First-principles data

crystal	symmetry	system	method	remark	result
CuLaSb2	P4/nmm, No. 129	-	r2SCAN+rVV10	-	density 7.49 g/cm³; energy above competing phases -14 meV/atom; cohesive energy 4.33 eV/atom; states at Fermi level 0.36 per eV per atom
Sn6InBiTe8	R3m, No. 160	H(i) center	r2SCAN	may include the filling of a band	binding energy of one added H atom -0.90 eV
InLiN	P-6m2, No. 187	-	r2SCAN	-	bulk modulus 79 GPa
Zr4N5	I4/m	-	r2SCAN	-	density 6.15 g/cm³; energy above competing phases 56 meV/atom; cohesive energy 6.98 eV/atom; states at Fermi level 0.19 per eV per atom
RuRa2H6	Fm-3m, No. 225	-	r2SCAN+rVV10	-	bulk modulus 43 GPa
Cr3CoCl12	R-3, No. 148	-	r2SCAN+U+rVV10	-	exfoliation energy 13.1 meV/Å²
AlSiC2	P-3m1	-	HSE06	-	calculated band gap 1.46 eV
CuHf3V8O24	P-1	-	HSE06	-	formation energy -2.70 eV/atom